[r2SCAN+rVV10//rev-vdW-DF2] the reaction RhCl(PF3)2* + BH2* → Rh(PF3)2* + BH2Cl* on Rh(100) (remark: the same calculation in rev-vdW-DF2 missed its lab check; a bond is so stretched that an adsorbate may be little more than its pieces; only an estimate, as no saddle converged; further bonds break past the saddle; the top lies below the separated reactants or products): activation barrier from the separately adsorbed reactants = 0.80 eV